First-principles data

We ran PET-OMat-S (machine-learned potential) on ordered Hg0.5Zn0.5Se0.5Te0.5 (R3m) and found that its lowest zone-centre optic mode frequency (negative when imaginary) is 30.37 cm-1, its lattice thermal conductivity at room temperature, averaged over x, y and z is 0.661 W/m-K, its lattice thermal conductivity perpendicular to the c axis at room temperature is 0.703 W/m-K, its lattice thermal conductivity parallel to c (300 K) is 0.579 W/m-K and its orientation-averaged phonon thermal conductivity at room temperature for isotopically pure material is 0.664 W/m-K.

When Be4SeO7 (F-43m) is calculated with PBEsol, the lowest zone-centre optic mode frequency (negative when imaginary) is 133.5 cm-1.

When high-pressure clinoenstatite (MgSiO3) (-2.25% biaxial strain in the (001) plane, other dimensions held) is calculated with HSE06, the lowest zone-centre optic mode frequency (negative when imaginary) is 168.7 cm-1.

When Mg3La (Pm-3m) is calculated with WC, the lowest zone-centre optic mode frequency (negative when imaginary) is 147.7 cm-1.

We ran PBEsol on perovskite CaSnO3 and found that its lowest zone-centre optic mode frequency (negative when imaginary) is 93.29 cm-1, its average high-frequency dielectric constant is 4.393 and its polarization-averaged long-wavelength refractive index is 2.096.

When Co3AlNi2 (P3m1) is calculated with r2SCAN, the lowest zone-centre optic mode frequency (negative when imaginary) is 78.01 cm-1.

When Ga2S2Te (Cc) (-3% uniaxial strain along [100]) is calculated with HSE06, the lowest zone-centre optic mode frequency (negative when imaginary) is 55.26 cm-1.

When Cs3TaO2S2 (Imm2) (on the lattice of Cs3VO2S2) is calculated with r2SCAN (remark: doubtful: it relaxed to a cell whose proportions differ from the given one's by over 8%), the lowest zone-centre optic mode frequency (negative when imaginary) is -72.31 cm-1, the average high-frequency dielectric constant is 3.073 and the polarization-averaged long-wavelength refractive index is 1.753.

We ran r2SCAN on Ba2GaTaO6 (Fm-3m) (on the lattice of Ba2InTaO6) and found that its lowest zone-centre optic mode frequency (negative when imaginary) is 45.78 cm-1, its average high-frequency dielectric constant is 4.564, its polarization-averaged long-wavelength refractive index is 2.136 and its birefringence n_∥ − n_⊥ relative to the optic axis is 0.000.

When Pb6S3SeTe2 (C2/m) (+1.8% shear strain between [010] and [100]) is calculated with PBEsol, the lowest zone-centre optic mode frequency (negative when imaginary) is 26.59 cm-1.

When anatase HfO2 (I4_1/amd) (at 12 GPa) is calculated with PET-OMAD-S (machine-learned potential), the lowest zone-centre optic mode frequency (negative when imaginary) is 110.0 cm-1.

When Ca2Fe2OS2F2 (I4/mmm) is calculated with PET-OMat-S (machine-learned potential), the lowest zone-centre optic mode frequency (negative when imaginary) is 23.84 cm-1.

We ran PET-MAD-S 1.6 (machine-learned potential) on V4C3 (Cmmm) and found that its lowest zone-centre optic mode frequency (negative when imaginary) is 162.7 cm-1.

When Cd2LaS3 (P-3m1) is calculated with PBEsol, the lowest zone-centre optic mode frequency (negative when imaginary) is 58.54 cm-1.

When CdTiSeO6 (P312) is calculated with LDA+U, the lowest zone-centre optic mode frequency (negative when imaginary) is 82.26 cm-1.

When Sr2AlO3H (I4mm) (at 3 GPa) is calculated with PBEsol, the lowest zone-centre optic mode frequency (negative when imaginary) is 135.9 cm-1, the average high-frequency dielectric constant is 3.916, the polarization-averaged long-wavelength refractive index is 1.979 and the birefringence n_∥ − n_⊥ relative to the optic axis is 0.032.